crystal  case  method  remark  E_TS − E(separated reactants) [eV]  ΔE_TS, inhibited minus uninhibited surface, each at its best site [eV]
a-HfO2 (6.7 OH/nm²)  reaction MoCl5 → MoCl4* + Cl* at a full inhibitor layer of acetylacetone (enol) (bound by Hacac + OH* → C5H7O2* + H2O; 3.3 per nm²), 1.19 nm² cell  optB88-vdW//r2SCAN+rVV10  not checked against measurements; one patch of a glass that a learned potential made; the top may be a constrained point on the way into the layer; the top of the way in, as none of the reaction's own was located  1.22  3.58